r2SCAN+rVV10//rev-vdW-DF2 predicts that NH2 adsorbed on Ir(111) precovered with 2.9 PF3 per nm² (1.03 nm² cell) (remark: the same calculation in rev-vdW-DF2 missed its lab check on clean surfaces) has a formation energy (against NH3(g) and H2(g)) of -0.53 eV and a change in adsorption energy from the clean surface (positive if weaker) of 0.07 eV. rev-vdW-DF2 gives CH3O on Cp-precovered Rh(211) (1.7 Cp/nm²) (surface cell area 1.78 nm²) (remark: this method missed its lab check on clean surfaces; the search may have missed a lower arrangement of the layer) a formation energy (against CH4(g), H2O(g) and H2(g)) of 0.45 eV. r²SCAN gives an H interstitial near the Al2SiO5/GaN(0001) interface (2.8 Å into a-Al2SiO5 from interface 2, N-face GaN(000-1)/a-Al2SiO5, bonded to 1 O for q = +1, to 1 Al for q = -1, EF = VBM of GaN, relative to H2 molecules) (remark: one site in one model; not checked against measurements) a formation energy (charge +1) of -1.74 eV and a formation energy (charge 0) of 2.26 eV. RPBE//rev-vdW-DF2 predicts that MoF2 adsorbed on Mo/Si-terminated tetragonal MoSi2(110) (remark: the same calculation in rev-vdW-DF2 missed its lab check) has a formation energy (against Mo(s), HF(g) and H2(g)) of -0.83 eV. optB88-vdW//rev-vdW-DF2 gives Ni(acac) adsorbed on Al-terminated NiAl(100) (acac: acetylacetonate) (remark: the same calculation in rev-vdW-DF2 missed its lab check) a formation energy (against Ni(s), CH4(g), H2O(g) and H2(g)) of 1.61 eV. rev-vdW-DF2 gives CH2CH adsorbed on the Si/Ti termination of Ti5Si3(0001) (remark: this method missed its lab check; the program warned about an electronic state; some starts fell apart, so it may be short-lived) a formation energy (against CH4(g) and H2(g)) of 0.68 eV. HSE predicts that N_O defect near the interface between amorphous HfO2 and the amorphous InGaZn4O7 beneath it (1.7 Å into the amorphous HfO2 from interface 2, at a site bonded to 3 Hf, Fermi level at the VBM of amorphous InGaZn4O7, against N2 molecules and O2 molecules) (remark: one site in one model; includes a wider rearrangement of the stack; not converged with the cell's size; its depth differs with its charge; not checked against measurements) has a formation energy (charge +2) of 1.01 eV. r2SCAN+rVV10//rev-vdW-DF2 predicts that Al(CH3)2 adsorbed on Al-terminated γ-TiAl(110) precovered with 17.5 Al per nm² (surface cell area 1.37 nm²) (remark: the same calculation in rev-vdW-DF2 missed its lab check on clean surfaces; an adsorbed state may be short-lived; the slab's lower magnetic state isn't used) has a formation energy (against Al(s), CH4(g) and H2(g)) of 0.92 eV and a change in adsorption energy from the clean surface (positive if weaker) of 0.34 eV. RPBE//rev-vdW-DF2 predicts that Al(CH3CH(CH2)CH3)2 on Al-terminated Ni2Al3(10-11) (remark: the same calculation in rev-vdW-DF2 missed its lab check) has a formation energy (against Al(s), CH4(g) and H2(g)) of 6.21 eV. HSE gives an In vacancy near the interface of Al2O3 on As-terminated In0.5Ga0.5As(001) (2.3 Å into the In0.5Ga0.5As from interface 2, the lower As-terminated (001) face of In0.5Ga0.5As against Al2O3, at a site bonded to 4 As, Fermi level at the VBM of In0.5Ga0.5As, against tetragonal In) (remark: one site in one model; includes a wider rearrangement of the stack; a hybrid's energy for a metal is a doubtful reference; not checked against measurements) a formation energy (charge -2) of 3.72 eV and a formation energy (charge -3) of 4.98 eV. DD-PBE0 gives interstitial Cl in amorphous Ga2O3 (at a site where it rests at charge -1 as a chloride ion, with Cl bonded to Ga at 2.37 Å, Ga at 2.46 Å, Fermi level at the conduction band minimum, against ½Cl2) (remark: a learned potential made the glass; not checked against measurements; one site in one model; includes a lasting rearrangement of the glass) a formation energy (charge -1) of -2.00 eV. optB88-vdW//rev-vdW-DF2 gives CH2 adsorbed on Ru(0001) with a precoverage of 9.8 CO nm⁻² (surface cell area 1.02 nm²) (remark: the same calculation in rev-vdW-DF2 missed its lab check on clean surfaces) a formation energy (against CH4(g) and H2(g)) of 0.67 eV and a change in adsorption energy from the clean surface (positive if weaker) of 0.17 eV. r2SCAN+rVV10//rev-vdW-DF2 gives atomic O adsorbed on Si-terminated NbSi2(10-12) precovered with 13.7 Si per nm² (1.53 nm² cell) (remark: the same calculation in rev-vdW-DF2 missed its lab check on clean surfaces; the layer has a lower arrangement that the search missed) a formation energy (against H2O(g) and H2(g)) of -1.43 eV. HSE gives interstitial O near the interface of amorphous Al2O3 on amorphous InGaZn4O7 (4.3 Å into the amorphous InGaZn4O7 from interface 1, bonded to 1 Ga + 1 In + 2 Zn at charge 0, bonded to 2 Al + 1 In + 1 Zn at charge -2, Fermi level at the VBM of amorphous InGaZn4O7, against O2 molecules) (remark: one site in one model; its depth differs with its charge; not checked against measurements) a formation energy (charge -1) of 3.40 eV. optB88-vdW//rev-vdW-DF2 gives atomic H adsorbed on Si-terminated PtSi(011) (axes b < a < c) precovered with 17.7 Pt per nm² (surface cell area 1.58 nm²) (remark: the same calculation in rev-vdW-DF2 missed its lab check on clean surfaces) a formation energy (against H2(g)) of -0.37 eV and a change in adsorption energy from the clean surface (positive if weaker) of 0.27 eV. r²SCAN predicts that interstitial H near the interface of nitrided SiO2 on Si(110) (0.5 Å deep into amorphous SiO2 (interface 1), Q = +1 bonded to 1 N, Q = -1 bonded to 1 Si, Fermi level at the Si valence band maximum, with respect to H2 molecules) (remark: one site in one model; the H stays a proton, with its electrons on the stack's own atoms; not checked against measurements) has a formation energy (charge 0) of 1.19 eV.